First-principles data

Calculations on a neutral In vacancy in InGaAl2N4 [Amm2] (32-atom cell) with DFT-PBEsol yield a net spin moment of the cell of 3 μB and a largest spin moment on one atom of 0.549 μB.